ωB97X-V run on reactant complex of the gas-phase ligand exchange Mo(N(CH3)2)4 + Al(CH3)3 → Mo(N(CH3)2)3(CH3) + Al(N(CH3)2)(CH3)2, spin singlet (remark: spin-contaminated) finished: net Hirshfeld charge on the first reactant moiety = 0.28 e